At the rev-vdW-DF2 level, neutral interstitial Te (Te_i) in TaWSe2Te2 [P3m1] (24-atom cell, chemical potentials of the pure elements) (remark: doubtful: the cells may differ in a second way, such as a distortion that only some of them made, so their differences needn't come from the stated change) shows an energy of formation of 2.74 eV. At the PBEsol level, neutral antisite Pb on the Sn sublattice (Pb_Sn) in SnPb3Te4 [Pm-3m] (32-atom cell, chemical potentials of the pure elements) shows an energy of formation of -0.20 eV. At the PBEsol level, a neutral As vacancy (site 3 of 3) in InAlPAs [P3m1] (36-atom cell, from the pure elements) (remark: doubtful) shows an energy of formation of 3.74 eV. At the PBEsol level, a neutral vacant Ge site (Va_Ge) (site 1 of 2) in ordered Ge0.3Si0.7 [Imm2] (30-atom cell, Si-rich growth conditions) shows an energy of formation of 3.42 eV. At the r²SCAN level, a neutral P vacancy (site 2 of 5) in Ga3Al2P5 [Cm] (30-atom cell, from the pure elements) (remark: doubtful: it includes the strain energy of another functional's geometry) shows an energy of formation of 4.57 eV. At the MACE-MPA-0 (machine-learned potential) level, a neutral vacant Cd site (Va_Cd) in CdZn2O3 [P6_3mc] (36-atom cell, chemical potentials of the pure elements) shows an energy of formation of 3.88 eV. According to PBE, a neutral N interstitial (N_i) in Au [Fm-3m] (27-atom cell, chemical potentials of the pure elements) (remark: doubtful) has an energy of formation of 4.06 eV. According to PBEsol, neutral antisite Ga on the As sublattice (Ga_As) (next to 4 Ga) in ordered In0.5Ga0.5As0.5P0.5 [Pmm2] (24-atom cell, chemical potentials of the pure elements) has an energy of formation of 1.99 eV. According to r²SCAN+D4, neutral antisite Sb on the Ga sublattice (Sb_Ga) in Al3GaSb3Bi [Pmm2] (32-atom cell, chemical potentials of the pure elements) (remark: doubtful: it includes the strain energy of another functional's geometry) has an energy of formation of 1.99 eV. According to LAK, a neutral C interstitial (C_i) in TaW3N4 [C2] (24-atom cell, chemical potentials of the pure elements) (remark: doubtful: it includes the strain energy of another functional's geometry) has an energy of formation of 3.75 eV. According to LDA, a neutral vacant S site (Va_S) (site 3 of 4) in ordered W0.5Mo0.5SSe [P1] (24-atom cell, chemical potentials of the pure elements) (remark: doubtful: it includes the strain energy of another functional's geometry) has an energy of formation of 3.71 eV. At the PBE+D3(BJ) level, neutral interstitial Hf (Hf_i) in ordered Hf0.5Ti0.5S2 [P-3m1] (24-atom cell, chemical potentials of the pure elements) shows an energy of formation of -2.73 eV. At the PBE level, neutral antisite Mo on the W sublattice (Mo_W) in TaWMo2N4 [P3m1] (32-atom cell, chemical potentials of the pure elements) (remark: doubtful: it includes the strain energy of another functional's geometry) shows an energy of formation of -0.27 eV. According to PET-MAD-S 1.6 (machine-learned potential), a neutral vacant N site (Va_N) (next to 6 W) in VW2N3 [Amm2] (30-atom cell, chemical potentials of the pure elements) has an energy of formation of 0.69 eV. At the PET-OMat-S (machine-learned potential) level, a neutral Cu interstitial (Cu_i) in Hf3Si3N8 [R3] (28-atom cell, chemical potentials of the pure elements) shows an energy of formation of 2.33 eV. According to PBE+D3, a neutral C interstitial in Ga4C3 [R-3m] (28-atom cell, Ga-rich) (remark: doubtful: it includes the strain energy of another functional's geometry) has an energy of formation of 2.83 eV. At the PET-OMAD-S (machine-learned potential) level, a neutral vacant Mo site (Va_Mo) in MoNiP [P-62m] (27-atom cell, chemical potentials of the pure elements) shows an energy of formation of 0.73 eV. At the revTPSS level, a neutral vacant As site (Va_As) (next to 4 In) in In2AlAs3 [I-4m2] (30-atom cell, chemical potentials of the pure elements) (remark: doubtful: it includes the strain energy of another functional's geometry) shows an energy of formation of 2.12 eV. According to MACE-MPA-0 (machine-learned potential), neutral interstitial Al (Al_i) in GaAl2AsSb2 [P1] (24-atom cell, chemical potentials of the pure elements) has an energy of formation of 1.44 eV. According to PET-OMAD-S (machine-learned potential), a neutral vacant C site (Va_C) in Zr2CN [Pmmm] (in-plane biaxial strain of +3%, (100) orientation (pseudocubic {110}), 32-atom simulation cell, elemental phases as reference) has an energy of formation of 1.39 eV. At the PBEsol level, a neutral H interstitial (H_i) in TaWMoSi6 [Cm] (27-atom cell, chemical potentials of the pure elements) shows an energy of formation of 0.60 eV. According to r²SCAN, a neutral vacant Ge site (Va_Ge) (next to 6 Co and 3 Ti) in Ti3Co3Ge2Si [P3] (27-atom cell, chemical potentials of the pure elements) has an energy of formation of 2.73 eV. According to PBEsol, a neutral Li interstitial (Li_i) in trigonal Se (27-atom cell, chemical potentials of the pure elements) has an energy of formation of -0.53 eV. At the SevenNet-0 (machine-learned potential) level, a neutral N interstitial in Hf5CN4 [I4/m] (30-atom cell, from the pure elements) shows an energy of formation of 2.04 eV.